Q: What does r2SCAN give for Ba2HfIrO6 [Cmmm, no. 65]?
A: The maximum atomic magnetic moment μ<sub>max</sub> is 0.42 μB, the μ_0M_s is 0.00 T and the magnetic energy difference ΔE = E<sub>other</sub> − E<sub>FM</sub> (lowest-energy other order) is -8 meV per magnetic atom.

Task: estimate the r2SCAN result for Sc<sub>2</sub>CO [R-3m, No. 166].
Answer: atomic volume 12.0 Å³/atom

Task: estimate the r2SCAN result for PtTi<sub>2</sub>O<sub>6</sub> [P2<sub>1</sub>/c, No. 14].
Answer: atomic volume 10.5 Å³/atom

Task: estimate the r2SCAN result for MgMn<sub>2</sub>N<sub>2</sub> (11-2) [C2/m, No. 12].
Answer: surface energy σ 1.24 J/m²

Q: What does r2SCAN+U give for Fr<sub>2</sub>BiCu<sub>3</sub>F<sub>11</sub> [Pm, No. 6]?
A: The atomic volume is 17.1 Å³/atom.

Q: What does r2SCAN give for Fe<sub>6</sub>CoPt (211) [Pm-3, No. 200]?
A: The surface energy σ is 2.31 J/m².

Task: estimate the r2SCAN result for Ti2Nb3Te4 [C2/m] (no spin).
Answer: crystal density 7.45 g/cc, E<sub>coh</sub> 4.82 eV/atom and electronic density of states at the Fermi level N(E<sub>F</sub>) 0.486 per eV per atom

Q: What does r2SCAN give for MgAlNbWN<sub>4</sub> [P3m1, No. 156]?
A: The net spin moment is 0.00 μ_B/atom.